Calculated properties

K3V5O14 (space group P31m), phosphorus on the oxygen site (site 1 of 4), 1/28 substitution by r2SCAN0 (remark: doubtful) => calculated largest energy gap near the Fermi level 1.850 eV
NaAg3HfS4 (space group P-43m) by HISS => calculated largest energy gap near the Fermi level 2.809 eV, calculated highest occupied to lowest unoccupied eigenvalue gap 2.809 eV
Ga5Al2P4As3 (space group R3m) by HSE06 => calculated largest energy gap near the Fermi level 1.972 eV, calculated highest occupied to lowest unoccupied eigenvalue gap 1.972 eV
Cu6TaVTe8 (space group P-4m2), neutral Te vacancy (next to 3 Cu and 1 Ta), 32-atom cell by PBEsol0 => calculated largest energy gap near the Fermi level 1.976 eV, calculated highest occupied to lowest unoccupied eigenvalue gap 1.976 eV